DFT results

compound	space group	system	method	remark	result
NaCl-type ScBi	-	+0.5% uniaxial strain along [111]	PET-MAD-S 1.6 (machine-learned potential)	-	lowest Γ-point phonon frequency excluding acoustic modes (imaginary reported as negative) 179.2 1/cm
SnGe$_{2}$C$_{2}$	R3m, No. 160	-	PET-OMAD-S (machine-learned potential)	-	lowest Γ-point phonon frequency excluding acoustic modes (imaginary reported as negative) -37.48 1/cm
AgZr$_{2}$	I4/mmm, No. 139	-	EAM (force field)	doubtful: it relaxed to a cell whose proportions differ from the given one's by over 8%	lowest Γ-point phonon frequency excluding acoustic modes (imaginary reported as negative) 143.3 1/cm
PbBeS$_{2}$	R$\bar{3}$m, No. 166	-	MACE-MPA-0 (machine-learned potential)	-	lowest Γ-point phonon frequency excluding acoustic modes (imaginary reported as negative) -252.1 1/cm
InBAsP	Pmm2, No. 25	-	LDA	-	lowest Γ-point phonon frequency excluding acoustic modes (imaginary reported as negative) 83.25 1/cm
LaCeH$_{6}$	R$\bar{3}$m, No. 166	-	MACE-MPA-0 (machine-learned potential)	-	lowest Γ-point phonon frequency excluding acoustic modes (imaginary reported as negative) 84.24 1/cm
LaSnPt$_{2}$	P4/mmm, No. 123	-	PBE	-	lowest Γ-point phonon frequency excluding acoustic modes (imaginary reported as negative) -37.45 1/cm
ReMo$_{3}$S$_{8}$	P$\bar{6}$m2, No. 187	-	GFN1-xTB (tight binding)	doubtful: it relaxed to a cell whose proportions differ from the given one's by over 8%	lowest Γ-point phonon frequency excluding acoustic modes (imaginary reported as negative) 11.37 1/cm
CsCl-type TiRu	-	-1.2% uniaxial strain along [110]	PW91	-	lowest Γ-point phonon frequency excluding acoustic modes (imaginary reported as negative) 215.1 1/cm
Ge3Si	P-6m2	-2% uniaxial strain along [0001]	PET-OMAD-S (machine-learned potential)	-	lowest Γ-point phonon frequency excluding acoustic modes (imaginary reported as negative) 50.39 1/cm
Cr2HfCN2	P3m1	-	SevenNet-l3i5 (machine-learned potential)	-	lowest Γ-point phonon frequency excluding acoustic modes (imaginary reported as negative) -175.7 1/cm
AlB$_{3}$As$_{4}$	P$\bar{4}$3m, No. 215	-	r²SCAN	-	lowest Γ-point phonon frequency excluding acoustic modes (imaginary reported as negative) 153.0 1/cm
ordered Hf$_{0.5}$Ti$_{0.5}$OsAs	Amm2, No. 38	-	PET-OMat-S (machine-learned potential)	-	lowest Γ-point phonon frequency excluding acoustic modes (imaginary reported as negative) 23.10 1/cm
HfSSe	P3m1, No. 156	+3% uniaxial strain along [0001]	optB88-vdW	-	lowest Γ-point phonon frequency excluding acoustic modes (imaginary reported as negative) 112.6 1/cm
ZrCl$_{4}$	P2/c, No. 13	-2.4% biaxial strain in the (010) plane	PBE+D3(BJ)	-	lowest Γ-point phonon frequency excluding acoustic modes (imaginary reported as negative) 48.85 1/cm; average high-frequency dielectric constant 3.467; n$_{avg}$ (long-wavelength limit, mean over directions) 1.862
GeZr$_{3}$O$_{8}$	P$\bar{4}$m2, No. 115	-	MACE-MPA-0 (machine-learned potential)	-	lowest Γ-point phonon frequency excluding acoustic modes (imaginary reported as negative) -136.7 1/cm
B$_{4}$As$_{3}$Sb	Cm, No. 8	-	PBEsol	-	lowest Γ-point phonon frequency excluding acoustic modes (imaginary reported as negative) 114.3 1/cm
YAgOTe	P3m1, No. 156	-	MACE-MPA-0 (machine-learned potential)	doubtful: it relaxed to a cell whose proportions differ from the given one's by over 8%	lowest Γ-point phonon frequency excluding acoustic modes (imaginary reported as negative) 41.74 1/cm
CdPbS$_{2}$	P3m1, No. 156	-	PBE+D3(BJ)	-	lowest Γ-point phonon frequency excluding acoustic modes (imaginary reported as negative) 13.57 1/cm
Sn$_{3}$S$_{4}$Se$_{2}$	P$\bar{3}$m1, No. 164	-	rVV10	-	lowest Γ-point phonon frequency excluding acoustic modes (imaginary reported as negative) 22.03 1/cm
ordered Zr$_{0.5}$Hf$_{0.5}$O$_{2}$	I$\bar{4}$m2, No. 119	-	MACE-MPA-0+D3(BJ) (machine-learned potential)	-	lowest Γ-point phonon frequency excluding acoustic modes (imaginary reported as negative) 109.1 1/cm
BiCuSeO	P4/nmm, No. 129	-1% biaxial strain in the (110) plane	PBEsol	-	lowest Γ-point phonon frequency excluding acoustic modes (imaginary reported as negative) 52.41 1/cm
MgSiTa2O8	P2	-	PBEsol	-	lowest Γ-point phonon frequency excluding acoustic modes (imaginary reported as negative) 114.0 1/cm
ordered AuIn$_{1.25}$Ga$_{0.75}$	P$\bar{4}$3m, No. 215	-	MACE-MPA-0 (machine-learned potential)	-	lowest Γ-point phonon frequency excluding acoustic modes (imaginary reported as negative) 35.97 1/cm
CsLiTa2O6	Fm-3m	at 2.5 GPa	PET-OMat-S (machine-learned potential)	-	lowest Γ-point phonon frequency excluding acoustic modes (imaginary reported as negative) -202.9 1/cm
WTeO$_{6}$	P4mm, No. 99	-	MACE-MPA-0 (machine-learned potential)	-	lowest Γ-point phonon frequency excluding acoustic modes (imaginary reported as negative) -87.11 1/cm
cassiterite (SnO$_{2}$)	-	+1.5% biaxial strain in the (110) plane	PBEsol	-	lowest Γ-point phonon frequency excluding acoustic modes (imaginary reported as negative) 118.7 1/cm
NaKCoF4	I4mm	-	PET-OMat-S (machine-learned potential)	-	lowest Γ-point phonon frequency excluding acoustic modes (imaginary reported as negative) -77.79 1/cm
ordered Mg$_{0.5}$Zn$_{0.5}$HfO$_{3}$	R3, No. 146	-	LDA	-	lowest Γ-point phonon frequency excluding acoustic modes (imaginary reported as negative) 121.4 1/cm; average high-frequency dielectric constant 4.333; n$_{avg}$ (long-wavelength limit, mean over directions) 2.082; birefringence Δn (n$_{e}$ − n$_{o}$) -0.136
Cd$_{2}$TiO$_{4}$	Pbam, No. 55	-	SevenNet-l3i5 (machine-learned potential)	-	lowest Γ-point phonon frequency excluding acoustic modes (imaginary reported as negative) -151.0 1/cm
Na$_{3}$Y$_{3}$Se$_{5}$S	Cm, No. 8	-	r²SCAN	-	lowest Γ-point phonon frequency excluding acoustic modes (imaginary reported as negative) 86.24 1/cm; average high-frequency dielectric constant 5.256; n$_{avg}$ (long-wavelength limit, mean over directions) 2.293
ordered MgS$_{0.5}$Se$_{0.25}$Te$_{0.25}$	R3m, No. 160	-	PET-OMAD-S (machine-learned potential)	-	lowest Γ-point phonon frequency excluding acoustic modes (imaginary reported as negative) 30.83 1/cm